First-principles data

| formula | symmetry | case | functional | remark | result | expt. |
|---|---|---|---|---|---|---|
| (001)-oriented Ru2TaZrSbTe surface | P-4m2 | - | r2SCAN meta-GGA | may be polar | surface energy 1.88 J/m² | - |
| BeZnCd2Te4 | I-42m | - | r2SCAN meta-GGA | - | volume 30.0 Å³ per atom | - |
| Ti9Si5Te2 | P21/c | - | GGA-PBEsol | - | formation energy -0.82 eV per atom | - |
| (021)-oriented MoLiO2 surface | P-1 | - | r2SCAN meta-GGA | - | surface energy 1.61 J/m² | - |
| (0001)-oriented 1T-MnSe2 surface | - | slab: large | the study of adsorption in BEEF-vdW (on RPBE's structures) | - | spread of the adsorption energy of O over BEEF-vdW's ensemble 0.17 eV; spread of the adsorption energy of OOH over BEEF-vdW's ensemble 0.23 eV; spread of the adsorption energy of O less that of OOH over BEEF-vdW's ensemble 0.20 eV | - |
| IrBaSi | P4/nmm | - | r2SCAN meta-GGA | - | shear modulus 24 GPa; Young's modulus 58 GPa | - |
| La2CoVO6 | P21/c | - | r2SCAN meta-GGA | - | theoretical band gap 0.53 eV | - |
| InBa3N | Pm-3m | - | r2SCAN meta-GGA | - | bulk modulus 31 GPa | - |
| (111)-oriented ScO surface | Fm-3m | - | r2SCAN meta-GGA | - | surface energy 1.14 J/m² | - |
| HfPt5Zn2 | I4/mmm | - | r2SCAN meta-GGA | - | shear modulus 86 GPa; Young's modulus 228 GPa | - |
| Hf3Sr4O10 | I4/mmm | - | HSE06 hybrid DFT | - | theoretical least direct gap 5.53 eV; theoretical band gap with spin-orbit coupling 5.27 eV | - |
| CrBa4GeS8 | Pmc21 | - | HSE06 hybrid DFT | - | theoretical least direct gap 1.97 eV; theoretical band gap with spin-orbit coupling 1.97 eV | - |
| Zr5CSb3 | P63/mcm | - | GGA-PBEsol | - | net magnetic moment 0.00 μB per atom | - |
| TlOCN | Ima2 | - | r2SCAN meta-GGA | - | formation energy -0.53 eV per atom | - |
| Ga2Hf2N | P63/mmc | - | r2SCAN meta-GGA | - | density 10.24 g/cm³; energy above competing phases 144 meV/atom; cohesive energy 5.56 eV/atom; states at Fermi level 0.47 per eV per atom | - |
| (114)-oriented Re2W4NbTa2 surface | I4/mmm | - | r2SCAN meta-GGA | - | work function 4.16 eV | - |
| KHfON | P4/nmm | - | r2SCAN meta-GGA | - | density 5.99 g/cm³; energy above competing phases -42 meV/atom; cohesive energy 5.92 eV/atom | - |
| CuC2N3 | Cmcm | boron atom occupying a carbon lattice site | the study of a defect (r2SCAN+rVV10, against HSE06's band edges) | - | defect's formation energy in mid-gap, under the growth that favours it 1.99 eV | - |
| Sc4Zr3O12 | P-1 | (112) surface | r2SCAN meta-GGA | - | ionization potential 6.72 eV | - |
| Ag5BiF8 | I-4m2 | - | r2SCAN meta-GGA | - | density 7.21 g/cm³; energy above competing phases 7 meV/atom; cohesive energy 3.26 eV/atom | - |
| Al2SiO5 | Pnnm | - | r2SCAN meta-GGA | - | hole self-trapping energy 1.17 eV; depth of the self-trapped hole's level 2.71 eV | - |
| Mg2GeSeBrCl3 | P-3m1 | S on Cl's site | the study of a defect (r2SCAN+rVV10, against HSE06's band edges, with one trapped carrier's self-interaction removed) | - | defect's formation energy in mid-gap, under the growth that favours it -0.01 eV | - |
| beta-WC | - | - | r2SCAN meta-GGA | - | formation energy 0.32 eV per atom | WC (P-6m2): formation enthalpy = -37.7 kJ/mol (298 K) |
| Ta7RuGd8O32 | C2 | - | r2SCAN meta-GGA | - | shear modulus 75 GPa; Young's modulus 193 GPa | - |
| CdTe | Pnnm | - | r2SCAN+rVV10 | - | mean surface energy of the equilibrium shape 0.34 J/m²; share of the equilibrium shape on its main form of face 28 %; flatness of the equilibrium shape 1.13; elongation of the equilibrium shape 1.15; sphericity of the equilibrium shape 0.91; formation energy of a 5 nm particle -0.398 eV per atom | - |
| Al4Fe3N5 | C222 | - | r2SCAN meta-GGA | - | shear modulus 88 GPa; Young's modulus 227 GPa | - |
| V2CuPbO8 | C2/m | - | r2SCAN+U | - | net magnetic moment 0.00 μB per atom | - |
| Sr23Si8TeO40 | P2 | - | HSE06 hybrid DFT | - | theoretical band gap 2.93 eV | - |
| RuNaO4 | I41/a | neutral oxygen vacancy | r2SCAN meta-GGA | - | change of the net moment by a vacancy 0.37 μB | - |
| Cs2TeO4 | Pnma | - | the study of doping limits (r2SCAN+rVV10, against HSE06's band edges) | - | p-type doping limit above the valence-band top 2.46 eV; n-type doping limit below the conduction-band bottom 0.20 eV | - |
| Cd6Si2As5Cl5 | C2 | - | r2SCAN+rVV10 | - | formation energy -0.67 eV per atom | - |
| (112)-oriented Ga8BeMg3Te16 surface | P-4 | - | r2SCAN meta-GGA | - | surface energy 0.39 J/m² | - |